Within r²SCAN+rVV10 with HSE06 band edges, MgB$_4$(001) (Pnma) with a RuAs$_2$(010) (Pnnm) overlayer is found to have a valence-band offset (RuAs$_2$ minus MgB$_4$) of -1.28 eV and a conduction-band offset (RuAs$_2$ minus MgB$_4$) of -0.96 eV.